First-principles data

At the LAK on r²SCAN geometries level, an O atom (bonded to 1 In, 1 Ga and 1 Zn; 3.34 Å from the defect) at an O vacancy (charge +2; the missing O was bonded to 2 In and 2 Zn; nearest metals In at 2.0 Å, Zn at 2.5 Å, In at 2.6 Å, Zn at 3.1 Å and Zn at 3.3 Å) in low-density non-crystalline InGaZnO4 (mass density 5.53 g/cm³) (remark: such values missed their lab check; a learned potential made the glass; includes a lasting rearrangement of the glass) shows a quadrupole coupling C_Q of ¹⁷O of -3.94 MHz.